Computed values

Formula & Space group & Case & Functional & Remark & Result \\
\hline
Hf3Ti2C2N3 & Imm2 & (010) surface, 4.5 Å film & hybrid DFT (HSE06) & doubtful & density of states within about 0.2 eV of the Fermi level 0.216 states/eV per atom \\
WCo (11-20) & R-3m & 4.0-Å-thick slab & DFT (PBEsol) & - & surface energy 2.84 J/m2 \\
HfNbAg (100) & P4/nmm & 8.5-Å-thick slab & GAM & - & density of states within about 0.2 eV of the Fermi level 0.910 states/eV per atom \\
Sn5S6Se4 & C2/m & sheet, 1 layer & rVV10 & - & ionization energy 6.31 eV \\
HfTi2VSe8 & P2/m & free-standing 2D crystal, N = 2 layers & r2SCAN+D3(BJ) & - & spin polarisation near the Fermi level 70.85 %; largest spin moment on one atom 1.398 μB \\
CdZnSi2As4 & I-4 & - & DFT (PBEsol) & - & bulk modulus 71 GPa \\
YScCS (11-20) & R3m & 3.6-Å-thick slab & DFT (r2SCAN) & - & electron affinity 1.89 eV \\
RuIr5 & P4/mmm & - & DFT (LDA) & - & density of states within about 0.2 eV of the Fermi level 0.919 states/eV per atom \\
CaNi4O8 & R-3m & - & DFT (r2SCAN) & - & largest spin moment on one atom 1.685 μB \\
Sc2In2AlN5 & R-3m & Hf_Sc center, 1 out of 8 & DFT (LDA) & - & calculated widest gap near the Fermi level 1.226 eV; calculated gap between filled and empty levels 0.000 eV \\
MgYSc4Se8 & R3m & Cl_Se center (next to 1 Mg and 3 Sc), 1 out of 16 & hybrid DFT (HSE06) & - & density of states within about 0.4 eV of the Fermi level 0.313 states/eV per atom \\
Cd6S5Se & Pmmm & neutral Cd interstitial, 24-atom cell & DFT (PBEsol) & - & density of states within about 0.4 eV of the Fermi level 0.123 states/eV per atom \\